Simulation summary

gaseous TiF4(OMe2), name: (dimethyl ether)tetrafluorotitanium
functional: binary-encounter-Bethe (BEB) theory on Hartree-Fock orbitals with an ωB97M-V threshold
remark: not checked against measurements; Hartree-Fock's electronic state may differ from DFT's
total ionization cross section at an incident electron energy of 12 eV: 0.0357 Å²
total ionization cross section at an incident electron energy of 15 eV: 0.252 Å²
total ionization cross section at an incident electron energy of 20 eV: 1.68 Å²
total ionization cross section at an incident electron energy of 30 eV: 5.80 Å²
total ionization cross section at an incident electron energy of 50 eV: 10.2 Å²
total ionization cross section at an incident electron energy of 70 eV: 12.0 Å²